First-principles data

Within r2SCAN+rVV10, the (0001) surface plane of BiTiSbO6 (space group P312) (against: CdTe) is found to have an IE (semilocal DFT) of 5.20 eV and an EA (semi-local DFT) of 3.05 eV. Within DFT-r2SCAN, Li2B3C3 (space group P6_3/mcm) is found to have a volume of 8 A^3/atom. Within DFT-r2SCAN, Ca4Rh3H12 (calcium rhodium hydride) (space group Im-3m) is found to have a net spin moment of 0.0 Bohr magnetons per atom. rubidium perrhenate (RbReO4) (space group I4_1/a) was studied in r2SCAN+rVV10, where its volume equals 18 A^3/atom. Zr2VCo2IrGeBi2 (space group Imm2) was studied in DFT-r2SCAN, where its volume equals 19 A^3/atom. Zr12As13 (zirconium arsenide) (space group P-3m1) was studied in DFT-r2SCAN, where its volume equals 21 A^3/atom. The (10-14) surface plane of CaLa3Al6Th2O18 (space group P321) was studied in r2SCAN+U, where its WF equals 2.8 eV. Within r2SCAN+rVV10, CsCl-type MgRh is found to have a net spin moment of 0.0 Bohr magnetons per atom. plattnerite (lead(IV) oxide) was studied in DFT-r2SCAN, where its {001} Wulff area fraction equals 0.0 %. Within r2SCAN+rVV10, Cs6O3Te2 (space group Pm-3m) is found to have a formation energy from the elements of -1.5 eV atom⁻¹. Within r2SCAN+rVV10, Ta(SeO3)F3 (space group R-3) is found to have a net spin moment of 0.0 Bohr magnetons per atom. The (01-15) surface plane of La10O10TeSe4 (space group P-3m1) was studied in DFT-r2SCAN, where its E_surf equals 0.5 J/m^2.